| Formula | Case | Method | Remark | Result |
|---|---|---|---|---|
| intact O2 molecule in the interstitial space of amorphous In–Ga–Zn oxide (In/Ga/Zn = 10/1/1) | referenced to O2 gas with the Fermi level at the bottom of the conduction band, in the configuration beside a void that for defect charge 0 is triplet O2, one oxygen atom bonded to no metal and the other to indium at 2.43 Å | HSE06 | a learned potential made the glass; not checked against measurements, and a related check on crystals missed; without dispersion; one site in one model | formation energy of the defect in the 0 charge state 1.66 eV; formation energy of the defect in the -1 charge state 1.15 eV; formation energy of the defect in the -2 charge state 0.95 eV |
| F interstitial defect in amorphous In2O3 | at a site where it rests at charge -1 as a fluoride ion, with F bonded to In at 2.23 Å, In at 2.40 Å, In at 2.41 Å, In at 2.58 Å, Fermi level at the conduction band minimum, against ½F2 | HISS | a learned potential made the glass; not checked against measurements; one site in one model | formation energy of the defect in the -1 charge state -4.16 eV |
| substitutional chlorine impurity (Cl_O) in amorphous In-Ga-Zn-O of composition In:Ga:Zn = 1:2:1 | at an O site originally bonded to Ga at 1.84 Å, Zn at 1.88 Å, Ga at 1.88 Å, Fermi level at the conduction band minimum, against ½Cl2 and ½O2 | DD-PBE0 | a learned potential made the glass; not checked against measurements; one site in one model; may include the glass's own relaxation; the ion has left its site, so it's more like an interstitial near a neutral vacancy; includes a lasting rearrangement of the glass | formation energy of the defect in the -1 charge state 3.66 eV |
| CH3CHC adsorbed on Si-terminated t-MoSi2(112) | - | optB88-vdW//rev-vdW-DF2 | the same calculation in rev-vdW-DF2 missed its lab check; the surface itself rearranges | formation energy referenced to gas-phase CH4 and H2 2.52 eV |
| CH3CH2CH2CH2 adspecies on the Si termination of Mo3Si(110) | - | r2SCAN+rVV10//rev-vdW-DF2 | the same calculation in rev-vdW-DF2 missed its lab check | formation energy referenced to gas-phase CH4 and H2 2.01 eV |
| interstitial Cl in amorphous In-Ga oxide (In:Ga = 3:1) | at a site where it rests at charge -1 as a chloride ion, with Cl bonded to In at 2.47 Å, In at 2.64 Å, Ga at 2.69 Å, Fermi level at the conduction band minimum, against ½Cl2 | HSE06 (relaxed in HSE06) | a learned potential made the glass; not checked against measurements; one site in one model | formation energy of the defect in the -1 charge state 0.44 eV |
| N dopant at the O site of amorphous In-Ga-O with cation ratio In:Ga = 1:2 | O site with bonds to Ga (1.94, 1.97 Å) and In (2.19 Å) before defect formation, εF at the CBM, μ = ½E(N2) and ½E(O2) | HSE06 (relaxed in HSE06) | a learned potential made the glass; not checked against measurements, and a related check on crystals missed; one site in one model | formation energy of the defect in the +1 charge state 5.94 eV; formation energy of the defect in the 0 charge state 4.75 eV; formation energy of the defect in the -1 charge state 3.93 eV |
| Mo/N-terminated β-Mo2N(001) with adsorbed Mo(NH)(CO)2 | - | r2SCAN+rVV10//rev-vdW-DF2 | the same calculation in rev-vdW-DF2 missed its lab check | formation energy with Mo(s), CH4(g), H2O(g), NH3(g) and H2(g) as reference species 2.36 eV |
| BOC(CH3)(CHC(CH3)(O))(ads) on Rh(111) | - | RPBE//rev-vdW-DF2 | the same calculation in rev-vdW-DF2 missed its lab check | formation energy with BH3(g), H2O(g), CH4(g) and H2(g) as reference species 4.75 eV |
| HfN adsorbed on Hf/N-terminated HfN(100) | - | r2SCAN+rVV10//rev-vdW-DF2 | the same calculation in rev-vdW-DF2 missed its lab check; the program warned about an electronic state | formation energy, ΔE_form, using solid Hf, NH3 gas and H2 gas as references 0.37 eV |
| atomic C adsorbed on Si-terminated ZrSi2(021) (axes c < a < b) | - | rev-vdW-DF2 | this method missed its lab check | formation energy referenced to gas-phase CH4 and H2 1.34 eV |
| surface-bound CHCHCHCHCHCHCHC on aluminum-terminated θ-CuAl2(001) | - | rev-vdW-DF2 | this method missed its lab check | formation energy referenced to gas-phase CH4 and H2 8.44 eV |
| interstitial H in amorphous Ga-Zn oxide (Ga:Zn = 1:2) | mean over sites, Fermi level at the conduction band minimum, against ½H2 | HSE06 | a learned potential made the glass; not checked against measurements | formation energy of the defect in the +1 charge state -0.33 eV; formation energy E_f of the -1 charge state (-1 state restricted to the hydride) 0.54 eV |
| interstitial H near the interface of nitrided SiO2 on the polar faces of 4H-SiC | 1.5 Å into the amorphous SiO2 from interface 1, the Si face, (0001), of 4H-SiC against nitrided SiO2, bonded to 1 C at charge +2, bonded to 1 C at charge -1, Fermi level at the VBM of 4H-SiC, against H2 molecules | r²SCAN | one site in one model; includes a wider rearrangement of the stack; not checked against measurements | formation energy, charge state +2 -1.40 eV; formation energy, charge state 0 -1.02 eV; formation energy, charge state -1 1.38 eV |
| substitutional N at the O site in low-density amorphous InGaZnO4 (ρ = 5.24 g/cm³) | O site originally coordinated by Ga (1.87 Å) and two In (2.11, 2.15 Å), EF at the CBM, referenced to ½N2 and ½O2 | DD-PBE0 | a learned potential made the glass; not checked against measurements, and a related check on crystals missed; one site in one model | formation energy of the defect in the +1 charge state 6.18 eV; formation energy of the defect in the -1 charge state 2.78 eV |
| CH2NC on Ni-terminated δ-Ni2Si(100), axes b < a < c | - | RPBE//rev-vdW-DF2 | the same calculation in rev-vdW-DF2 missed its lab check | formation energy referenced to gas-phase CH4, NH3 and H2 4.10 eV |
| Cl on O's site in amorphous In-Ga-Zn oxide (In:Ga:Zn = 5:1:3) | at an O site originally bonded to Zn at 1.99 Å, In at 2.08 Å, Zn at 2.12 Å, In at 2.19 Å, Fermi level at the conduction band minimum, against ½Cl2 and ½O2 | HSE06 (relaxed in HSE06) | a learned potential made the glass; not checked against measurements; one site in one model; may include the glass's own relaxation | formation energy of the defect in the +1 charge state 1.22 eV |
| Rh(acac)2 adsorbed on Si-terminated MnP-type RhSi(011) (axes b < a < c) | acac: acetylacetonate | rev-vdW-DF2 | this method missed its lab check | formation energy (reference phases: Rh(s), CH4(g), H2O(g), H2(g)) 8.11 eV |
| Ir(PF3) adsorbed on Ir(111) | - | rev-vdW-DF2 | this method missed its lab check | formation energy (reference phases: Ir(s), HF(g), PH3(g), H2(g)) -1.50 eV |
| CH2CHC(C)O on Ru(10-15) | - | rev-vdW-DF2 | this method missed its lab check | formation energy referenced to gas-phase CH4, H2O and H2 2.80 eV |
| CF3C(O)CCO adsorbed on Cu(111) | - | RPBE//rev-vdW-DF2 | the same calculation in rev-vdW-DF2 missed its lab check | formation energy with H2O(g), CH4(g), HF(g) and H2(g) as reference species 9.65 eV |
| CH2CH2OH adsorbed on W(110) | - | RPBE//rev-vdW-DF2 | the same calculation in rev-vdW-DF2 missed its lab check | formation energy referenced to gas-phase CH4, H2O and H2 2.03 eV |
| CH2CC adsorbed on Si-terminated NbSi2(10-12) | - | optB88-vdW//rev-vdW-DF2 | the same calculation in rev-vdW-DF2 missed its lab check | formation energy referenced to gas-phase CH4 and H2 3.29 eV |
| Ti(CH3NCH2)(N(CH3)2)2Cp adsorbed on Si-terminated TiSi(210) (axes b < c < a) | - | RPBE//rev-vdW-DF2 | the same calculation in rev-vdW-DF2 missed its lab check; some starts fell apart, so it may be short-lived | formation energy (reference phases: Ti(s), CH4(g), NH3(g), H2(g)) 13.05 eV |
| oxygen vacancy (V_O) in amorphous indium gallium zinc oxide with In:Ga:Zn = 2:3:1 | mean across sites, EF at CBM, reservoir ½O2 | DD-PBE0 | a learned potential made the glass; not checked against measurements; some of its traps are shallow in r2SCAN, and may ionise in a larger cell | formation energy of the defect in the 0 charge state 3.53 eV |
| cyclo-CH(SiH)CHCHCHCH adsorbed on the Ni/Si-terminated NiSi(111) surface | - | r2SCAN+rVV10//rev-vdW-DF2 | the same calculation in rev-vdW-DF2 missed its lab check | formation energy referenced to gas-phase SiH4, CH4 and H2 4.69 eV |
| H2O impurity (one molecule, intact or as two OH) in amorphous 4:1:1 In-Ga-Zn oxide | at a site beside a void where it rests at charge 0 as two hydroxyls, with O bonded to Ga at 2.04 Å, In at 2.34 Å, In at 2.38 Å, and O bonded to In at 2.21 Å, In at 2.24 Å, In at 2.28 Å, Fermi level at the conduction band minimum, against water vapour | HSE06 (relaxed in HSE06) | a learned potential made the glass; not checked against measurements, and a related check on crystals missed; without dispersion; one site in one model | formation energy of the defect in the 0 charge state -0.97 eV |
| cyclo[CH2CH2CH2CH2CH2CH] adsorbed on Pt(111) | - | rev-vdW-DF2 | this method missed its lab check | formation energy referenced to gas-phase CH4 and H2 3.41 eV |
| NH2NH on Mo(110) | - | optB88-vdW//rev-vdW-DF2 | the same calculation in rev-vdW-DF2 missed its lab check | formation energy referenced to gas-phase NH3 and H2 -0.40 eV |
| CH3CO on Co(0001) | - | rev-vdW-DF2 | this method missed its lab check | formation energy referenced to gas-phase CH4, H2O and H2 1.74 eV |
| CoH(PF3)3 adsorbed on Co/Si-terminated CoSi(100) | - | rev-vdW-DF2 | this method missed its lab check | formation energy (reference phases: Co(s), HF(g), PH3(g), H2(g)) -7.73 eV |
| H_i in the interfacial region of GeO2 on Ge(001) | 2.4 Å into the amorphous GeO2 from interface 1, bonded to 1 O at charge +1, bonded to 1 O at charge -1, Fermi level at the VBM of Ge, against H2 molecules | HSE06 | one site in one model; the H stays a proton, with its electrons on the stack's own atoms; not checked against measurements | formation energy, charge state 0 -0.21 eV; formation energy, charge state -1 -0.19 eV |